Simulation summary

one-shot HSE06 on r²SCAN+rVV10 orbitals and geometries run on a free-standing (-101) film of 7 cation layers cut from monoclinic (P21/c) HfO2, bare (remark: this method missed its lab check; the k-mesh can miss a band edge) finished: ionisation potential from the bulk valence band maximum averaged over the two faces = 7.80 eV
RPBE on r²SCAN geometries run on Ta (Im-3m), Ni migration by the vacancy mechanism, on Ta's site, paired with a vacancy of Ta (remark: the same calculation in r2SCAN missed its lab check on differences between solutes) finished: activation energy for diffusion including vacancy formation, thermal equilibrium vacancies = 3.85 eV, activation energy for diffusion with a frozen-in vacancy concentration = 0.90 eV
scalar-relativistic PBE0 run on an isolated pair of neutral Be and Ta atoms, lowest electronic state found, head-on collision, by centre-of-mass energy (remark: not checked against measurements) finished: internuclear separation at closest approach for E = 300 eV = 0.577 Å, internuclear separation at closest approach for E = 1000 eV = 0.3846 Å, internuclear separation at closest approach for E = 3000 eV = 0.2461 Å
rev-vdW-DF2 run on a single In adatom on α-cristobalite SiO2(101) with 4.9 single silanols per nm², unreacted with the surface (remark: the same calculation in r2SCAN+rVV10 missed its lab check) finished: adatom adsorption energy vs. free atom, sign chosen so that positive means bound = 0.61 eV
optB88-vdW//rev-vdW-DF2 run on elementary step SiBrCl* → SiBr* + Cl* on the Si-terminated (210) surface of TiSi (cell with b < c < a) (remark: the same calculation in rev-vdW-DF2 missed its lab check) finished: E_a from the adsorbed reactant = 0.12 eV
HSE06//r²SCAN+rVV10 run on AlN(0001), with NH2 on three in four of the top Al atoms and NH3 on the rest, after adsorbing 6.0 HF per nm², 1.00 nm² cell (remark: the polar slab has an unscreened field) finished: change in vacuum level on surface modification, aligned to the potential in the slab interior = 0.27 eV
ωB97M(2)//PBE0-D3(BJ) run on the gas-phase reaction P(NHtBu)3 → P(NH2)(NHtBu)2 + Me2C=CH2 (remark: not checked against measurements) finished: 298 K reaction enthalpy = 68.1 kJ mol⁻¹
HSE06-D3(BJ)//r²SCAN+rVV10 run on MnCl2(10-14) slab, reaction Mn* + Cl* + CH4(g) → Mn(CH3)* + HCl(g) at a top Mn atom (originally bonded to 5 Cl), 1.58 nm² supercell (remark: not checked against measurements) finished: ligand uptake energy (negative = exothermic) = 2.68 eV
ωB97M-V//ωB97X-D3(BJ) run on gaseous AlMe2(OH2), name: aquadimethylaluminium finished: weight of Al-centered 3p orbitals in the fragmented anion's excess-electron orbital = 34 %, weight of Al-centered 3s orbitals in the fragmented anion's excess-electron orbital = 32 %, weight of C-centered 2p orbitals in the fragmented anion's excess-electron orbital = 11 %, weight of H-centered 1s orbitals in the fragmented anion's excess-electron orbital = 8 %, weight of C-centered 2s orbitals in the fragmented anion's excess-electron orbital = 4 %, excess-electron orbital weight outside the occupied shells of the isolated atoms (dissociated anion) = 8 %
transition-state theory on r²SCAN+rVV10 run on clean Ru(0001) surface, reaction HfCp(NMe2)3 → C11H22HfN3* + H* (by C-H scission; HfCp(NMe2)3 = (cyclopentadienyl)tris(dimethylamido)hafnium) at a full inhibitor layer of butylamine (bound by BuNH2 → C4H10N* + ½ H2; 2.5 per nm²), supercell area 1.57 nm², p_gas = 10 Pa (remark: not checked against measurements; assumes that the H is carried off; the inhibitors move aside, over an unknown barrier; with estimated vibrations) finished: common logarithm of the net per-site reaction rate in s⁻¹ at 150 °C, competition from other reactions ignored = -9.8, common logarithm of the net per-site reaction rate in s⁻¹ at 250 °C, competition from other reactions ignored = -9.3, common logarithm of the net per-site reaction rate in s⁻¹ at 350 °C, competition from other reactions ignored = -8.9
rev-vdW-DF2 run on CH3C(O)CC(CH)O(a) → CH2C(O)CC(CH)O(a) + H(a) on the Mo(110) facet (remark: not checked against measurements) finished: reaction energy for separately adsorbed reactants and products = 0.01 eV
r²SCAN-D4//ωB97X-D3(BJ) run on gaseous BMe2(NCO), name: (isocyanato)dimethylborane (remark: not checked against measurements; the ion is at best metastable) finished: EA (adiabatic) = -0.21 eV, E(neutral) − E(anion) at the anion's equilibrium geometry = 1.27 eV
HSE06 on r²SCAN geometries run on amorphous In-Ga-Zn oxide (In:Ga:Zn = 2:1:3), O atom (bonded to 2 In, 1 Ga and 1 Zn; 3.87 Å from the defect) at interstitial H (charge -1; as a hydroxyl; nearest metals Zn at 2.4 Å, Zn at 2.5 Å, In at 2.6 Å, In at 2.6 Å and In at 2.7 Å) (remark: such values missed their lab check; a learned potential made the glass; metals trap two of the electrons, and in HSE06 such forms are almost never as stable as charge +1; includes a lasting rearrangement of the glass) finished: ¹⁷O quadrupole coupling C_Q (eQV_zz/h) = -1.32 MHz
r2SCAN run on amorphous In-Ga-Zn-O (In:Ga:Zn = 4:2:3), In atom (bonded to 5 O and 1 H; to 6 O without the defect; 2.40 Å from the defect) at interstitial H (charge -1; as H on metal; nearest metals Zn at 1.6 Å, In at 1.9 Å, In at 2.4 Å, In at 3.1 Å and In at 3.2 Å) (remark: not checked against measurements; a learned potential made the glass; usually not the lowest form at this charge; includes a lasting rearrangement of the glass; without the cell's charged background, about 0.2 eV higher per unit of positive charge; with the core hole its sign may differ) finished: In 1s XPS binding energy shift (initial-state approximation) referenced to the mean of all In sites in the defect-free film = 0.11 eV, initial-state ΔBE(In 1s) vs. the same atom without the defect = 0.33 eV
TASK run on an O vacancy with added NH near the interface of amorphous Al2O3 on amorphous InGaZnO4, 0.2 Å into the amorphous InGaZnO4 from interface 1 (remark: one site in one model; the glass itself may hold the carrier; the passivant doesn't stay bonded at the defect; includes a wider rearrangement of the stack; an unsure charge correction; the same calculation in HSE06 missed its lab check) finished: +3/0 trap level above the valence band edge of amorphous InGaZnO4 = 0.63 eV
ωB97X-D3(BJ) run on gaseous LiH⁻, doublet, anion of: lithium hydride (remark: more diffuse functions might bind the anion more) finished: ZPVE = 0.074 eV, harm. freq. = 1201 cm^-1